Computed values

compound & space group & system & functional & result \\
\hline
Ga2AlN3 & P3m1 & +1.6% biaxial strain in the (10-10) plane, other dimensions held & DFT-PBEsol & strain energy per atom 7.732 meV per atom; average in-plane stress (tensile positive) 6.956 GPa \\
Ga$_{4}$Al$_{4}$As$_{7}$Sb & Pm, monoclinic & uniaxially strained by -2% along [001] & GFN1-xTB (tight binding) & strain energy per atom 2.220 meV per atom; uniaxial stress (+ tensile, − compressive) -1.567 GPa \\
Fe2PtNi5 & Pmmm & -1% biaxial strain in the (001) plane & EAM (force field) & strain energy per atom 1.056 meV per atom; average in-plane stress (tensile positive) -1.562 GPa \\
β-Si$_{3}$N$_{4}$ & P6$_{3}$/m, hexagonal & (0001) plane strained biaxially by +1%, remaining dimensions unchanged & PBEsol+D3(BJ) & strain energy per atom 3.828 meV per atom; average in-plane stress (tensile positive) 5.744 GPa \\
Mg$_{2}$SSe & P$\bar{4}$m2, tetragonal & uniaxially strained by +0.8% along [001] & r2SCAN+D3(BJ) & strain energy per atom 0.136 meV per atom; uniaxial stress (+ tensile, − compressive) 0.233 GPa \\
Ru2GeSi & P21 & +0.8% uniaxial strain along [001] & DFT-PBEsol & strain energy per atom 0.434 meV per atom; uniaxial stress (+ tensile, − compressive) 1.331 GPa \\
YIn$_{4}$N$_{5}$ & I4/m, tetragonal & (001) biaxial strain, ε = -1.5% & PET-MAD-S 1.6 (machine-learned potential) & strain energy per atom 5.907 meV per atom; average in-plane stress (tensile positive) -5.006 GPa \\
ZnSe & - & (110) biaxial strain, ε = -0.75% & Stillinger-Weber (force field) & strain energy per atom 0.850 meV per atom; average in-plane stress (tensile positive) -0.802 GPa \\
W$_{2}$Mo$_{2}$SeS$_{7}$ & Cm, monoclinic & (100) plane strained biaxially by +3%, remaining dimensions unchanged & PET-OMat-S+D3(BJ) (machine-learned potential) & strain energy per atom 25.49 meV per atom; average in-plane stress (tensile positive) 7.299 GPa \\
HfSn$_{3}$O$_{8}$ & Pmmm, orthorhombic & +1.5% shear deformation between [100] and [001] & DFT-PBE & strain energy per atom 0.771 meV per atom; τ 1.300 GPa \\
GeSi$_{3}$ & Cm, monoclinic & uniaxially strained by +0.75% along [100] & Tersoff (force field) & strain energy per atom 0.507 meV per atom; uniaxial stress (+ tensile, − compressive) 1.056 GPa \\
rhombohedral BaTiO$_{3}$ & R3m, rhombohedral & +1.5% shear deformation between [0001] and [11$\bar{2}$0] & SevenNet-l3i5+D3(BJ) (machine-learned potential) & strain energy per atom 0.324 meV per atom; τ 0.527 GPa \\